Q: What does DFT-r2SCAN give for RuAsTe in P21/c?
A: The effective hole mass along a direction 2° from the a axis is 0.40 m_e, the b-axis hole mass m<sub>h</sub>,b is 0.89 m_e and the hole effective mass at 2° from the c* axis is 1.4 m_e.